Calculated properties

| crystal | system | theory | remark | result |
|---|---|---|---|---|
| gas-phase reaction MoCl2(NH2)3 → MoCl2(NH2)2 + NH2 | - | CCSD(T)//PBE0-D3(BJ) | not checked against measurements | bond dissociation enthalpy at 298 K 274.3 kJ/mol |
| NH<sub>2</sub>/H-terminated AlN(10-10) (one NH<sub>2</sub> on each surface Al, one H on each surface N) | band of the Al-N stretch of NH2 bonded to Al (mixed with the motion of the slab's own bonds; one mode per cell) at the reacting site after the step N-H* + Hf(NEtMe)4 → N-Hf(NEtMe)3* + HNEtMe, in-plane cell area of 0.9 nm² | rev-vdW-DF2 | not checked against measurements; the product may have lower forms | infrared intensity (per cell, field normal to the surface) 10 km/mol |
| gas-phase dissociative ionization e⁻ + SiMeF3 → SiF3⁺ + CH3 + 2 e⁻ | - | r2SCAN-D4//ωB97X-D3(BJ) | not checked against measurements | thermochemical threshold energy at 0 K 13.30 eV |
| the gas-phase dissociation SiH3(NSi2H6) → SiH3 + NSi2H6 | - | B2GP-PLYP-D3(BJ)//ωB97X-D3(BJ) | not checked against measurements | bond dissociation energy at 0 K 4.70 eV |
| the gas-phase dissociative ionization e⁻ + SiHF3 → SiF3⁺ + H + 2 e⁻ | - | B2GP-PLYP-D3(BJ)//ωB97X-D3(BJ) | not checked against measurements | thermochemical threshold energy at 0 K 13.28 eV |
| CH3 adsorbed on Al-terminated θ-CuAl2(001) precovered with 15.7 Al per nm² | in-plane cell area 1.46 nm² | r2SCAN+rVV10//rev-vdW-DF2 | the same calculation in rev-vdW-DF2 missed its lab check on clean surfaces | adsorption energy (negative if bound) -2.28 eV; change in adsorption energy from the clean surface (positive if weaker) -0.17 eV |
| reaction Ru(acac)(CO)* → Ru(acac)* + CO* on Ru(0001) | acac: acetylacetonate | r2SCAN+rVV10//rev-vdW-DF2 | this method puts whole depositions too far uphill | reaction energy (each species adsorbed separately) 0.18 eV |
| amorphous In-Ga-Zn oxide (In:Ga:Zn = 3:1:1) | In atom (bonded to 5 O; 3.61 Å from the defect) at an O vacancy (charge +2; the missing O was bonded to 1 In and 2 Ga; nearest metals Ga at 2.0 Å, In at 2.1 Å, Ga at 2.3 Å, Zn at 2.7 Å and In at 3.4 Å) | HSE06 on r2SCAN geometries | such values missed their lab check, which had only other elements; a learned potential made the glass | quadrupole coupling C_Q of ¹¹⁵In -326 MHz |